First-principles data

- CdSn2MgO4 (space group Imm2): GGA-PBE theoretical density 4.985 g/cm^3, average nearest-neighbor distance 2.111 Å, unit cell dimension a 5.588 Å, cell length b 5.696 Å, cell length c 9.171 Å, average nearest-neighbor distance at the 4-coordinate Mg site 2.037 Å
- NbMoW2S8 (space group P3m1): SevenNet-0 (machine-learned potential) (remark: doubtful: it includes the strain energy of another functional's geometry) ΔEf -0.9 eV per atom